First-principles data

Task: estimate the rev-vdW-DF2//r²SCAN+rVV10 result for the ligand transfer F* + GaCl3 → Cl* + GaFCl2, which hands Cl to a top Hf atom (originally bonded to 5 F and 1 O) on amorphous HfO2 with 6.7 F per nm² (1.19 nm² cell) (remark: r2SCAN+rVV10 missed its lab check on barriers; a higher saddle may lie on the way; a lower path may exist; a more strongly bound state lies off this path; one patch of a glass that a learned potential made; the barrier may be largely the molecule's release from another site; the surface is metastable, as it has a lower form).
Answer: overall barrier including desorption (largest rise from any state to a later one) 1.83 eV

Task: estimate the r²SCAN+rVV10 on rescaled rev-vdW-DF2 geometries result for outward diffusion of F at the Si-terminated IrSi(011) surface (axes b < a < c, the most weakly bound atom of an adsorbed layer of 5.1 F atoms/nm² (4 per cell), with the others left on the surface, from its most stable site up to 2.15 Å deep to that on the surface) (remark: not checked against measurements; a host atom moved far off its site; a lower route may have been missed).
Answer: overall ΔE‡ (no ZPE correction) 1.85 eV

Q: What does HSE06-D3(BJ)//r²SCAN+rVV10 give for the etch step (*O)3Si(CH3) + HF(g) + H2O(g) → (*O)2SiF(CH3) + *OH + H2O(g) (HF breaking the Si-O back bond, with H2O as the proton's relay) on α-cristobalite SiO2(101) with 4.9 Si-CH3 per nm² (1.63 nm² cell) (remark: r2SCAN+rVV10 missed its lab check on barriers; a better way to the gas may need less)?
A: The overall energy barrier (largest increase from any state to a subsequent one, including desorption) is 1.46 eV.

Q: What does r²SCAN+rVV10 give for the reaction O-H* + O-ZrCl3* → (O)2ZrCl2* + HCl (later ligand exchange; following O-H* + ZrCl4 → O-ZrCl3* + HCl; the grafted Zr is bonded to one O and two OH of the surface) on hydroxylated hexagonal La2O3(0001) surface with 10.0 OH/nm² (in-plane supercell area 1.20 nm²) (remark: this method missed its lab check on barriers; a lower path may exist; may be largely strain; other bonds change too; the path ends above the lowest product, and the step's own rise may be far lower)?
A: The overall energy barrier including desorption (largest rise from any state to a later one) is 2.41 eV.

Q: What does HSE06-D3(BJ)//r²SCAN+rVV10 give for the reaction O-H* + ZrCp(NMe2)3 → O-Zr(C5H5)(NMe2)2* + HNMe2 (first ligand exchange) on hydroxylated anatase TiO2(001), with 4.7 terminal OH per nm² (1.28 nm² cell) (remark: r2SCAN+rVV10 missed its lab check on barriers; no saddle was found; the barrier from the intact adsorbed state is unknown)?
A: The overall energy barrier including desorption (largest rise from any state to a later one) is 0.11 eV.

Task: estimate the r²SCAN+rVV10 on rescaled rev-vdW-DF2 geometries result for inward diffusion of N at the Mo(100) surface (the most weakly bound atom of an adsorbed layer of 5.0 N atoms/nm² (4 per cell), with the others left on the surface, from its most stable site on the surface to that up to 2.15 Å deep) (remark: not checked against measurements).
Answer: overall ΔE‡ (no ZPE correction) 2.62 eV

Task: estimate the BEEF-vdW on rescaled rev-vdW-DF2 geometries result for sulfur ingress at the (10-11) face of ruthenium (1.5 S atoms/nm², from the most stable surface site to the most stable site 2.15–4.3 Å below the surface) (remark: not checked against measurements; the saddle leads to a state with a displaced host atom).
Answer: overall ΔE‡ (no ZPE correction) 5.71 eV

Q: What does HSE06-D3(BJ)//r²SCAN+rVV10 give for the reaction O-H* + O-HfCl3* → (O)2HfCl2* + HCl (later ligand exchange; following O-H* + HfCl4 → O-HfCl3* + HCl; the grafted Hf is bonded to two O and one OH of the surface) on hydroxylated monoclinic ZrO2(001) with 7.5 bridging OH/nm² (in-plane supercell area 1.07 nm²) (remark: r2SCAN+rVV10 missed its lab check on barriers; a lower path may exist; the path ends above the lowest product, and the step's own rise may be far lower; the saddle may be that of another motion)?
A: The overall energy barrier including desorption (largest rise from any state to a later one) is 2.34 eV.

Q: What does ωB97M-V//r²SCAN+rVV10 give for the ligand transfer F* + Al(CH3)3 → CH3* + AlF(CH3)2, which hands CH3 to a top Y atom (originally bonded to 3 O and 3 F) on fluorinated bixbyite Y2O3(111), F areal density 3.1 × 10¹⁴ cm⁻² (1.94 nm² slab cell) (remark: r2SCAN+rVV10 missed its lab check on barriers; a higher saddle may lie on the way; a lower path may exist; the barrier may be largely the molecule's release from another site; the reagent may bind far more strongly at the surface's O; the saddle may be that of another motion)?
A: The overall barrier including desorption (largest rise from any state to a later one) is 2.92 eV.

Q: What does RPBE on rescaled rev-vdW-DF2 geometries give for outward hopping of P at the Si termination of PtSi(011) (cell convention b < a < c, P, 1.3 nm⁻², most stable site with depth d ≤ 2.37 Å → most stable site on the surface) (remark: not checked against measurements; metastable, as a structure with a displaced host atom lies over 1 eV lower; the saddle leads to a state with a displaced host atom)?
A: The overall ΔE‡ (no ZPE correction) is 0.29 eV.

Q: What does r²SCAN+rVV10 on rescaled rev-vdW-DF2 geometries give for inward diffusion of B at the Al-terminated NiAl(100) surface (1.5 B atoms/nm², from its most stable site on the surface to that up to 2.15 Å deep) (remark: not checked against measurements; the saddle leads to a state with a displaced host atom)?
A: The overall ΔE‡ (no ZPE correction) is 2.67 eV.

Task: estimate the RPBE//r²SCAN+rVV10 result for the etch step (*Si)Ge(OH)3 + H(g) → *Si• + GeH(OH)3(g) (H• breaking the last Ge-Si back bond, from the Ge side) on H-terminated Si(111) (one H per surface Si atom) (A_cell = 1.15 nm²) (remark: r2SCAN+rVV10 missed its lab check on barriers; for an etchant aimed at that atom, though a free one may go elsewhere; no saddle was found; semilocal DFT tends to lower or remove radicals' barriers).
Answer: overall energy barrier (largest increase from any state to a subsequent one, including desorption) 0.00 eV